Calculated properties

Crystal & Symmetry & System & Theory & Result & experimental value \\
\hline
VNiSi & F-43m & - & GGA-PBEsol & magnetic moment per atom 0.27 Bohr magnetons per atom & - \\
BaSrTi2O6 & P4/mmm & +1.5% biaxial strain in the (100) plane & GGA-PBEsol & effective mass of electrons 0.58 m_e & - \\
tetragonal BaTiO$_{3}$ & I4/m, #87 & -2% (001) biaxial strain & r²SCAN & effective mass of electrons 2.20 m_e & BaTiO3 (P4mm): electron mass = 6.5 m_e (n-type) \\
cubic PbBrI & F$\bar{4}$3m, #216 & at a pressure of 4 GPa & optB88-vdW & theoretical E$_{g}$ 2.11 eV & - \\